GGA-PBEsol predicts that tetragonal Ni9PtFe2 (P4/mmm) (+1.5% (100) biaxial strain) has a length of lattice vector c of 10.69 Å, a density ρ of 10.43 g/cm³, a mean nearest-neighbour distance of 2.453 Å, a minimum first-shell distance around Ni of 2.429 Å, a maximum distance from Ni to its first-shell neighbors of 2.606 Å and a strain perpendicular to the (100) plane of -1.801 %. GFN1-xTB (tight binding) predicts that orthorhombic Ti3HfO8 (C222) (-2% (001) biaxial strain) has a volume of 10.5 Å³ per atom.